Task: estimate the r2SCAN + T-matrix and Boltzmann transport result for interstitial As (Asᵢ) in zinc monoxide (ZnO) (net charge +3 per defect, number density 1 x 10^20/cm^3, scattering by free charge carriers excluded) (remark: this method missed its lab check on dopants that give free carriers; the defect's scattering is probably a little low; its structure depends on the supercell's size).
Answer: ⟨τ_ph-def⁻¹⟩ at 1.5 THz (IFC perturbation only) 100 ns⁻¹, ⟨τ_ph-def⁻¹⟩ at 2 THz (IFC perturbation only) 77 ns⁻¹, ⟨τ_ph-def⁻¹⟩ at 3 THz (IFC perturbation only) 150 ns⁻¹ and ⟨τ_ph-def⁻¹⟩ at 4 THz (IFC perturbation only) 160 ns⁻¹

Task: estimate the PBEsol (partly with r2SCAN force constants) + T-matrix and Boltzmann transport result for C-site Sn (SnC) in 3C-carborundum (1 × 10^20 defects per cm^3, each with charge +3 and 3 unpaired electrons, no phonon scattering by free carriers) (remark: the same calculation in r2SCAN missed its lab check on dopants that give free carriers; the defect's scattering is probably a little low; leaves out scattering by the defect's spin or reorientation; from a small supercell, whose images affect the defect strongly).
Answer: ⟨τ_ph-def⁻¹⟩ at 2 THz (IFC perturbation only) 0.38 ns⁻¹, ⟨τ_ph-def⁻¹⟩ at 3 THz (IFC perturbation only) 2.0 ns⁻¹, ⟨τ_ph-def⁻¹⟩ at 4 THz (IFC perturbation only) 8.4 ns⁻¹, ⟨τ_ph-def⁻¹⟩ at 6 THz (IFC perturbation only) 240 ns⁻¹, ⟨τ_ph-def⁻¹⟩ at 8 THz (IFC perturbation only) 170 ns⁻¹ and ⟨τ_ph-def⁻¹⟩ at 12 THz (IFC perturbation only) 140 ns⁻¹

Task: estimate the HSE06 (partly with r2SCAN force constants) + T-matrix and Boltzmann transport result for O-site S (SO) in α-gallium sesquioxide (R3̄c) (N_defect = 1E+20 cm-3, zero defect charge) (remark: the same calculation in r2SCAN missed its lab check).
Answer: ⟨τ_ph-def⁻¹⟩ at 1.5 THz (IFC perturbation only) 1.4 ns⁻¹, ⟨τ_ph-def⁻¹⟩ at 2 THz (IFC perturbation only) 5.6 ns⁻¹, ⟨τ_ph-def⁻¹⟩ at 3 THz (IFC perturbation only) 110 ns⁻¹, ⟨τ_ph-def⁻¹⟩ at 4 THz (IFC perturbation only) 88 ns⁻¹, ⟨τ_ph-def⁻¹⟩ at 6 THz (IFC perturbation only) 78 ns⁻¹ and ⟨τ_ph-def⁻¹⟩ at 8 THz (IFC perturbation only) 130 ns⁻¹